Computed values

At the r2SCAN level, Co diffusion along the Σ7 (0001) twist grain boundary in hcp Ru (remark: this method missed its lab check) shows a Co_Ru–V_Ru pair migration barrier along [3-1-20] of 1.61 eV and a Co_Ru–V_Ru pair migration barrier along [-15-40] of 1.61 eV.